GLLB-SC gives AlAsIn$_{2}$P$_{2}$ (No. 156) a calculated minimum direct band gap of 1.198 eV.
PBEsol predicts that the (001) face of InS$_{2}$Se$_{2}$Ta (No. 14) (12.7-Å-thick slab) has an E$_{vac}$ − E$_{CBM}$ of 5.57 eV.
MACE-MPA-0 (machine-learned potential) gives N$_{6}$NbTi$_{5}$ (No. 12) a lowest zone-centre optic mode frequency (negative when imaginary) of 126.3 cm⁻¹.
LDA gives the (010) face of CoGeNiSi (No. 26) (5.7-Å-thick slab) a surface energy γ of 2.56 J m⁻².